Simulation summary

YBiIn₂O₆ (Ibca) by r2SCAN+rVV10 => net magnetic moment 0.00 μB per atom
Mg₃CoAl₂O₈ (C2/m) by r2SCAN+U => net magnetic moment 0.00 μB per atom